Calculated properties

trigonal CaIn$_{2}$Ge$_{2}$ (P$\bar{3}$m1)
functional: PET-OMAD-S (machine-learned potential)
formation energy per atom: -0.30 eV atom⁻¹

trigonal NaAgPtCl$_{6}$ (P312)
functional: GGA-PBEsol
remark: doubtful
hole effective mass (harmonic mean over directions): 2.114 m_e

orthorhombic Co$_{4}$Pt (Immm), on the lattice of Co4Ni
functional: GGA-PBEsol
min. optical phonon freq. at Γ (imag. as negative): 114.3 cm^-1

Rb2SeO2F4 (I4/mmm)
functional: r²SCAN
remark: doubtful
hole effective mass (harmonic mean over directions): 6.176 m_e

Bi2S2BrCl (Pmm2)
functional: rev-vdW-DF2
calculated E$_{gap}$: 1.30 eV

tetragonal LaC2 (I4/mmm)
functional: LDA+U
electronic DOS in a window of about ±0.2 eV centered on the Fermi energy: 0.330 states/eV per atom
Fermi-surface average of v$_{F}$: 7.396 10⁵ m/s

trigonal In$_{2}$Ga$_{2}$Sb$_{3}$As (P3m1), +1.5% biaxial strain in the (0001) plane
functional: GGA-PBEsol
cell volume per atom: 30.7 Å³ per atom

cubic Co$_{3}$NiAl$_{8}$ (Pm$\bar{3}$m)
functional: PET-OMat-S (machine-learned potential)
formation energy per atom: -0.34 eV atom⁻¹

monoclinic TiVS$_{3}$Se (Cm)
functional: HSE
electronic DOS in a window of about ±0.2 eV centered on the Fermi energy: 0.219 states/eV per atom
spin polarization near the Fermi level: 68.41 %
max. atomic spin moment m$_{s}$: 1.395 μ_B

monoclinic LiAg$_{2}$NbSeS$_{3}$ (Cm)
functional: HSE
maximum zone-centre vibrational frequency of the computational cell: 441.1 cm^-1
ΔE$_{mix}$ vs. P$\bar{4}$2m LiAg$_{2}$NbSe$_{4}$ and P$\bar{4}$2m LiAg$_{2}$NbS$_{4}$: -1.582 meV per atom

YHfNi (P4/nmm)
functional: r²SCAN+rVV10
formation energy per atom: -0.32 eV atom⁻¹

BaSrTa2N2Se4 (I4mm)
functional: SevenNet-0 (machine-learned potential)
min. optical phonon freq. at Γ (imag. as negative): -52.34 cm^-1